According to DD-r2SCANH, RbTlTaSBr5 (No. 44) has a theoretical energy band gap of 3.45 eV.

According to hybrid DFT (HSE06), a (001) slab of CaZnAs (No. 12) (film thickness 12.7 Å) (remark: doubtful: it includes the strain energy of another functional's geometry) has an E_surf of 0.45 J/m2.

According to PBEsol+DMFT, RbNiBr3 (P63/mmc) (remark: not the ground state) has a theoretical energy band gap of 4.39 eV.

At the vdW-DF2 level, a (010) slab of RuCo2Ni2Al5 (No. 38) (film thickness 4.0 Å) (remark: doubtful: it includes the strain energy of another functional's geometry) shows an E_surf of 1.53 J/m2.